BLYP gives cobalt digermanide (CoGe<sub>2</sub>) (No. 225) (remark: doubtful: it includes the strain energy of another functional's geometry) a formation enthalpy of 0.10 eV atom⁻¹.

HSE06 hybrid DFT gives TiYC (No. 129) a formation enthalpy of -0.34 eV atom⁻¹.

DFT-LDA gives Sn2SiGe5 (Cm) a formation enthalpy of 0.05 eV atom⁻¹.

PET-OMAD-S (machine-learned potential) gives CsRbBr2 (R-3m) a formation enthalpy of -1.86 eV atom⁻¹.

r2SCAN meta-GGA predicts that Pd<sub>4</sub>Sr<sub>4</sub>SbAs<sub>3</sub> (No. 44) has a formation enthalpy of -1.07 eV atom⁻¹.

HSE06 hybrid DFT predicts that Ag<sub>2</sub>BaSiTe<sub>3</sub>Se (No. 8) has a formation enthalpy of -0.72 eV atom⁻¹.

GGA-PBEsol gives Ga4PAs3 (Pmm2) a formation enthalpy of -0.34 eV atom⁻¹.

DFT-LDA gives Nb<sub>2</sub>ZrSe<sub>4</sub>Te<sub>2</sub> (No. 156) (remark: doubtful: it includes the strain energy of another functional's geometry) a formation enthalpy of -0.83 eV atom⁻¹.

AM05 predicts that Zn<sub>6</sub>Pd<sub>3</sub>TiZr<sub>2</sub> (No. 44) (remark: doubtful: it includes the strain energy of another functional's geometry) has a formation enthalpy of -0.45 eV atom⁻¹.

HSE06 hybrid DFT predicts that CuNi<sub>2</sub>Zr (No. 123) (remark: doubtful: it includes the strain energy of another functional's geometry) has a formation enthalpy of -0.23 eV atom⁻¹.

r2SCAN meta-GGA gives CsRbZn2Sb2 (P-3m1) a formation enthalpy of -0.51 eV atom⁻¹.

GGA-PBEsol predicts that BaSbO2Cl (Cmcm) has a formation enthalpy of -2.17 eV atom⁻¹.

PET-OMAD-S (machine-learned potential) gives Ag2Al2SSe3 (C2) a formation enthalpy of -0.61 eV atom⁻¹.

HSE06 hybrid DFT gives IrNiCo<sub>2</sub>Zr<sub>2</sub> (No. 12) a formation enthalpy of -0.21 eV atom⁻¹.

HSE06 hybrid DFT gives Sn<sub>4</sub>AuCo (No. 123) a formation enthalpy of 0.06 eV atom⁻¹.

HSE06 hybrid DFT gives MoRu3 (Pmmn) (remark: doubtful: it includes the strain energy of another functional's geometry) a formation enthalpy of -0.05 eV atom⁻¹.

r2SCAN+rVV10 gives Pb4CoCuAg2N2 (I4/mmm) a formation enthalpy of 0.34 eV atom⁻¹.

r2SCAN meta-GGA predicts that TaHfB<sub>2</sub> (No. 38) has a formation enthalpy of -0.83 eV atom⁻¹.

HSE06 hybrid DFT predicts that Sr2Ba2AsSbCl2 (P2/m) has a formation enthalpy of -1.78 eV atom⁻¹.

HSE06+D3(BJ) gives MgYNS (No. 166) a formation enthalpy of -1.42 eV atom⁻¹.

mBEEF gives LiNaTe (No. 129) a formation enthalpy of -1.14 eV atom⁻¹.

r2SCAN+D3(BJ) gives Bi<sub>2</sub>Ag<sub>3</sub>K<sub>3</sub> (No. 166) a formation enthalpy of -0.32 eV atom⁻¹.

rMS-RPBEl gives Ag2ZnSiSe4 (I-4) a formation enthalpy of -0.31 eV atom⁻¹.

PET-OMat-S (machine-learned potential) predicts that Zn<sub>5</sub>CdCaSe<sub>7</sub> (No. 160) has a formation enthalpy of -0.81 eV atom⁻¹.

SCAN gives Al<sub>3</sub>Zr<sub>2</sub>Hf<sub>2</sub> (No. 191) a formation enthalpy of -0.46 eV atom⁻¹.

DFT-LDA predicts that Cd<sub>4</sub>MgSe<sub>2</sub>Te<sub>3</sub> (No. 160) (remark: doubtful: it includes the strain energy of another functional's geometry) has a formation enthalpy of -0.48 eV atom⁻¹.

GGA-PBEsol predicts that Na<sub>2</sub>TeSOF<sub>4</sub> (No. 8) has a formation enthalpy of -1.77 eV atom⁻¹.

RPA@r2SCAN gives rhombohedral tetraaluminium tricarbide a formation enthalpy of -0.30 eV atom⁻¹. Experiment gives it a formation enthalpy of -209 kJ/mol (298 K).

r2SCAN meta-GGA predicts that MgCuZnCdSe4 (I-4) has a formation enthalpy of -0.74 eV atom⁻¹.

r2SCAN+D3(BJ)+SOC gives MoTiN<sub>2</sub> (No. 38) a formation enthalpy of -1.28 eV atom⁻¹.

DFT-LDA gives GeSi<sub>9</sub>C<sub>2</sub> (No. 25) (remark: doubtful: it includes the strain energy of another functional's geometry) a formation enthalpy of 0.21 eV atom⁻¹.

r2SCAN meta-GGA gives Cd5S2Te3 (R3m) a formation enthalpy of -0.62 eV atom⁻¹.